| Compound | Space group | Case | Theory | Remark | Result |
|---|---|---|---|---|---|
| amorphous In-Ga-O with In:Ga = 3:1 | - | O atom (bonded to 3 In and 1 Ga; 2.78 Å from the defect) at an O vacancy holding one H (charge +1; as H on metal; the missing O was bonded to 3 In and 1 Ga; nearest metals Ga at 1.7 Å, In at 2.2 Å, In at 2.5 Å, Ga at 3.3 Å and In at 3.4 Å) | DFT-r2SCAN | not checked against measurements; a learned potential made the glass; without the cell's charged background, about 0.2 eV higher per unit of positive charge; with the core hole its sign may differ | initial-state chemical shift of the O 1s binding energy from its mean in the defect-free film 0.33 eV; initial-state chemical shift of the O 1s XPS binding energy from the same atom's defect-free value 0.13 eV |
| vacuum-separated ZrO₂ (100) slab containing 6 cation planes and constructed from the non-centrosymmetric orthorhombic structure (space group Pca2_1) | - | polar axis c, 1×2 cell, bare, doped with 2 N for O and 1 O vacancy per 51 Å² cell, dopants in the middle layers | r²SCAN+rVV10 | not checked against measurements; the doped film is only metastable; the k-mesh can miss a band edge | IP (surface with the higher vacuum level) 7.20 eV; IE (lower-E_vac face) 7.03 eV; electron affinity referenced to the higher of the slab's two vacuum levels 3.79 eV; EA (lower-vacuum-level face) 3.63 eV; computed band gap Eg (counting any surface states) 3.4 eV |
| pre-reaction complex of the gas-phase protolysis SiHCl₃ + (CH₃)₂NNH₂ → SiCl₃NHN(CH₃)₂ + H₂ | - | singlet spin state | PW6B95-D3(BJ)//ωB97X-D3(BJ) | not checked against measurements | H − H(separated reactants) at 298 K -25.9 kJ mol⁻¹ |
| amorphous In-Ga-Zn oxide (In:Ga:Zn = 5:1:3) | - | O atom (bonded to 2 In and 2 Zn; 3.94 Å from the defect) at interstitial H (charge -1; as H on metal; nearest metals In at 1.8 Å, Zn at 1.9 Å, In at 2.3 Å, Ga at 2.5 Å and Zn at 3.4 Å) | LAK on r²SCAN geometries | such values missed their lab check; a learned potential made the glass; usually not the lowest form at this charge | C_Q (e²qQ/h) of ¹⁷O -1.87 MHz |
| reaction Co(CH3C(O)CHC(CH2)O)(acac)2* → Co(acac)2* + CH3C(O)CHC(CH2)O* on Al/Co-terminated CoAl(110) | - | acac: acetylacetonate | RPBE//rev-vdW-DF2 | this method puts whole depositions too far uphill; close to its periodic image, so may depend on the cell's size | surface reaction energy ΔE, each adsorbate in its own cell -1.05 eV |
| cubic NTi | Fm-3m | uniaxial deformation normal to the (110) planes, Poisson effect suppressed | DFT-r2SCAN | run without spin, though a magnetic state lies lower at the highest stress; past the first instability in r2SCAN | ΔV/V0 at 27% tensile strain 27.0 %; ΔV/V0 at 30% tensile strain 30.0 %; ΔV/V0 at 33% tensile strain 33.0 %; ΔV/V0 at 36% tensile strain 36.0 %; ΔV/V0 at 39% tensile strain 39.0 % |
| gas-phase reaction BMe2(iBu) → BHMe2 + Me2C=CH2 | - | - | transition-state theory on ωB97M(2)//ωB97M-V | not checked against measurements | log10 of the high-pressure-limit rate constant in s⁻¹ at 200 °C -1.5; log10 of the high-pressure-limit rate constant in s⁻¹ at 300 °C 0.9; log10 of the high-pressure-limit rate constant in s⁻¹ at 400 °C 2.6 |
| aqueous Si-O scission with HF as the etching species (Si(OSiH₃)₂(OH)-OSiH₃ cluster for SiO₂) | - | plus 3 explicit H2O, etchant conc. 1 M, proceeding associatively | LC-ωPBE-D3(BJ)/SMD//B3LYP-D4 | this method missed its lab check; in ωB97M-V/SMD it lies below a neighboring minimum, so is no barrier from that side | G(TS2) − G(separated reactants) for H transfer at 25 °C 46.1 kJ mol⁻¹; G_rel of the 3rd TS (Si-O bond-breaking step, T = 25 °C, zero at isolated reactants) 48.4 kJ mol⁻¹ |
| diamond (C) | - | nitrogen in an interstitial position (Nᵢ), charge 0, spin 1/2, about C2v symmetry, nucleus: C with 4 C at 1.50 to 1.55 Å, 2.22 Å from the atom with the most spin, mean of 4 alike | DFT-HSE06 | - | carbon-13 contact hyperfine coupling 37.8 MHz; axial component b of the carbon-13 hyperfine tensor (A∥ = a + 2b) 3.73 MHz; integrated spin magnetization in the atom's Voronoi volume 0.031 electrons; site-projected net spin of s character (PAW sphere) 0.005 electrons; atomic p spin population ρp (PAW sphere) 0.016 electrons |
| O vacancy decorated with 2 F atoms near the amorphous Al₂O₃/amorphous InGaZnO₄ interface | - | 5.1 Å into the a-Al₂O₃ from interface 1 | DFT-HSE06 | one site in one model; shallow levels aren't counted | q for E_VBM ≤ EF ≤ E_CBM in a-InGaZnO₄ 0.00 e |
| acid–base equilibrium [Bi(OH)(H₂O)₅]²⁺ ⇌ H⁺ + [Bi(OH)₂(H₂O)₄]⁺ in aqueous medium | - | - | ωB97M-V/SMD//B3LYP-D4 with 12 explicit outer waters | this method missed its lab check; the method's mean absolute error on like measurements is 1.6 log units | −log Ka at 25 °C 2.8; standard reaction free energy ΔG° at 25 °C 16.0 kJ mol⁻¹ |
| methylated amorphous SiO2 (a model of SiOCH), with 2.8 Si-CH3 and 1.4 OH per nm², carrying the product of O-H* + Ru(tmm)(CO)3 → O-Ru(CO)3(tmm·H)* | - | reaction Ru(CO)3(tmm·H)* + H2 → RuH(CO)3* + tmm·H2, 1.45 nm² of surface per supercell | r²SCAN+rVV10 | one patch of a glass that a learned potential made; the precursor's own reaction is doubtful; the slab may have a lower form | r(Ru–H) for the bond formed, product structure 1.61 Å |
| c-Si | - | complex of substitutional aluminum and substitutional gold (Al_{Si}–Au_{Si}), Q = -1, S = 1/2, point group ~Cs | DD-PBE0 on HSE06 geometries | - | total spin-up minus spin-down population of the Al atoms 0.01 electrons; total spin-up minus spin-down population of the Au atoms 0.16 electrons; total spin-up minus spin-down population of the Si atoms 0.83 electrons |
| gas-phase dissociative electron attachment e⁻ + HMe-amd → CH3NC(CH3)NH⁻ + CH3 | - | parent molecule: N,N'-dimethylacetamidine | r²SCAN-D4//ωB97X-D3(BJ) | not checked against measurements | thermochemical threshold at 0 K 1.23 eV |
| bare monoclinic HfO₂(-111) | - | reaction HfCl4 → HfCl3* + Cl* (dissociative adsorption), slab model with a 1.31 nm² lateral cell | ωB97M-V//r²SCAN+rVV10 | not checked against measurements | adsorption energy before reaction, E(adsorbed) − E(separated) -3.75 eV; overall reaction energy, from the separated reactants to the product -3.28 eV |
| B20 RhSi | P213 | r2SCAN structure | PBEsol + Boltzmann transport with a constant relaxation time | the same calculation in r2SCAN missed its lab check on Hall coefficients for a constant mean free path; the mean Hall coefficient's sign depends on the scattering that is assumed | ordinary Hall coefficient for ωcτ ≪ 1 at 295 K (RH < 0 for electrons) -41.3 ×10⁻¹⁰ m³/C |
| gas-phase dissociative electron attachment e⁻ + GeCl4(PMe3) → GeCl3(PMe3)⁻ (as loosely held pieces) + Cl | - | - | ωB97M-V//ωB97X-D3(BJ) | not checked against measurements | thermochemical threshold at 0 K -0.08 eV |
| the reaction CH2CH* → C2H2* + H* on Ni/Si-terminated NiSi(111) | - | - | rev-vdW-DF2 | this method missed its lab check | forward barrier Ea,fwd, referenced to the adsorbed reactant 1.30 eV |
| the reaction CH3OH* + I* → CH3O* + HI* on Mo(321) | - | - | optB88-vdW//rev-vdW-DF2 | the same calculation in rev-vdW-DF2 missed its lab check | transition-state energy relative to the separately adsorbed reactants 0.86 eV |
| amorphous In₂O₃ | - | O atom (bonded to 3 In; 3.41 Å from the defect) at interstitial H (charge -1; as a hydroxyl; nearest metals In at 2.2 Å, In at 2.4 Å, In at 2.5 Å, In at 3.0 Å and In at 3.4 Å) | LAK on r²SCAN geometries | such values missed their lab check; a learned potential made the glass; it may ionize in a larger cell; metals trap two of the electrons, and in HSE06 such forms are almost never as stable as charge +1 | C_Q (e²qQ/h) of ¹⁷O 4.81 MHz |
| the gas-phase dissociation Si2H5(NiPr2) → SiH3SiH2NCH(CH3)2 + iPr | - | parent molecule: (diisopropylamino)disilane | PBE0-D3(BJ)//ωB97X-D3(BJ) | not checked against measurements | bond strength (BDE, 0 K) 3.24 eV |
| adsorbed CH₃C(CH)NC(CH₃)(O)NC(CH₂)CH₂ on Cu(111) | - | - | RPBE//rev-vdW-DF2 | the same calculation in rev-vdW-DF2 missed its lab check | reaction energy of formation from gaseous CH₄, NH₃, H₂O and H₂ 14.65 eV |
| gaseous InCl3(NHMe2) | - | name: trichloro(dimethylamine)indium | binary-encounter-Bethe (BEB) theory on Hartree-Fock orbitals with an ωB97M-V threshold | not checked against measurements | total electron-impact ionization cross section at 100 eV 19.8 Å²; total electron-impact ionization cross section at 200 eV 15.8 Å²; total electron-impact ionization cross section at 500 eV 9.40 Å²; total electron-impact ionization cross section at 1000 eV 5.74 Å² |
| rhombohedral GaInO₄Zn | R3m | phosphorus substituting for gallium (P_{Ga}), optimal growth conditions for doping, P at -1.35 eV and Ga at -0.8 eV on a chemical-potential scale where the pure elements are 0 | r²SCAN with HSE06 band edges | not checked against measurements | formation energy at the VBM for charge state +2 -3.10 eV; formation energy (EF = Eg/2) -0.07 eV |
| gaseous GaH3(CO)⁻ | - | doublet, anion of: carbonyltrihydridogallium | ωB97X-D3(BJ) | - | ZPE 0.689 eV; ω_min (harmonic) 90 cm⁻¹; max. harmonic vib. freq. 1857 cm⁻¹ |
| Hf-alloyed anatase TiO₂ with 1 Hf on the Ti sublattice per 8 formula units | - | (101) film at -2% biaxial strain, space group Cm, the ideal anatase cell's axes | DFT-PBEsol | the same calculation in PBEsol on the r2SCAN+rVV10 structure missed its lab check | ion-clamped dielectric constant in the a direction 6.24; optical dielectric constant along the b axis 6.61; ε∞ along c 5.83 |
| OH-covered Cu₂O(100) (5.6 bridging OH per nm²), a model for native Cu oxide | - | reaction O-H* + HfCpCl3 → O-Hf(C5H5)Cl2* + HCl (HfCpCl3 = trichloro(cyclopentadienyl)hafnium), 1.43 nm² of surface per supercell | rev-vdW-DF2//r²SCAN+rVV10 | r2SCAN+rVV10 missed its lab check on barriers | apparent activation energy relative to the separated reactants -0.41 eV |
| ferroelectric t-BaTiO₃(001) (P4mm) between (001)-oriented platinum plates with no voltage across them | - | 17 cation planes thick, ending in TiO2, fcc Pt strained to fit the film, abrupt single-domain model, planes counted from the interface that the polarization points away from | r²SCAN+rVV10 | not checked against measurements | out-of-plane polar shift between the cation and anion sublattices at cation layer 13 0.10 Å; out-of-plane polar shift between the cation and anion sublattices at cation layer 14 0.08 Å; out-of-plane polar shift between the cation and anion sublattices at cation layer 15 0.09 Å; out-of-plane polar shift between the cation and anion sublattices at cation layer 16 0.06 Å; out-of-plane polar shift between the cation and anion sublattices at cation layer 17 0.13 Å |
| Si0.5Ge0.5(100)-(2×1), with one Cl on each dimer atom, after adsorbing 19.6 O per nm² | - | removal of one surface atom as GeCl(g), 1.23 nm² cell | HSE06//r²SCAN+rVV10 | not checked against measurements; a rebuilt layer, which a real surface needn't reach; an upper bound; its electronic state is in doubt; one random arrangement of the alloy | removal energy of the most easily removed site found, with surface species providing any ligands 5.21 eV |
| benzene adsorbed on amorphous Si3N4 with 4.3 NH2 and 4.3 NH per nm² | - | associative (non-dissociative) adsorption at 0.86 nm⁻² | r²SCAN+rVV10 | one small patch, and a learned potential made the glass; the surface is metastable, as it has a lower form | slab deformation energy 0.02 eV; adsorbate preparation energy 0.00 eV; adsorbate-surface interaction energy relative to the deformed fragments -0.55 eV; nonlocal dispersion component of E_ads -0.31 eV |
| Ru(EtCp)2 adsorbed on bare rutile SnO2(110) | - | coverage 0.78 per nm², intact | r²SCAN+rVV10 | not checked against measurements; depends on the slab's thickness | adsorption energy (negative if bound) -1.75 eV |
| w-Al₀.₆₇Sc₀.₃₃N:Y with Y at 8.33% of cation sites | - | (0001) film, equibiaxial strain 0%, one SQS realization, cell contents Al₂₈Sc₁₆Y₄N₄₈ | DFT-r2SCAN | not checked against measurements | static relative permittivity εr normal to c at constant strain 10.13; ε33^S (static) 13.94 |